At the PBE+D3(BJ) level, a neutral S vacancy defect (site 2 of 4) in Mo$_{3}$NbS$_{8}$ in Pmm2, no. 25 (24-atom supercell, referenced to the pure elements) shows an E$_{f}$ of 3.5 eV.
According to DFT (PBEsol), Zn$_{3}$MgSi$_{4}$O$_{12}$ in C2, no. 5 has a mean bond length at the Mg site for 6-fold coordination of 2.112 Å and a mean bond length at the Zn site for 6-fold coordination of 2.239 Å.